Computed values

Compound; Case; Theory; Remark; E_int at R = 0.6 Å [eV]; E_int at R = 0.7 Å [eV]; E_int at R = 0.8 Å [eV]; E_int at R = 0.9 Å [eV]
an isolated pair of neutral Ca and Zr atoms; lowest electronic state found, relative to the separate atoms; scalar-relativistic r2SCAN; not checked against measurements; 828.9; 509.6; 319.9; 200.7